1. tetragonal AgCuInGaTe₄ [I4̄]: DFT-r2SCAN lattice mismatch strain on Ge(001) (best symmetry-preserving match) 9.8 %, area of the smallest cell lattice-matched to germanium (001) to within 2% 80 Å², lattice mismatch strain with Ge(001) for the best simple match that retains symmetry 9.84 %, in-plane strain for the best simple epitaxial match to the germanium (001) substrate 9.8 %